First-principles data

ordered Cd₀.₆Mg₀.₄S (#160); r²SCAN; lowest optical phonon frequency at Γ (imaginary shown as negative) 31.45 cm⁻¹
SrCdSn2O6 (R3); PBEsol; aggregate shear-wave velocity VS 2.702 km/s; ΘD (elastic) 375.9 K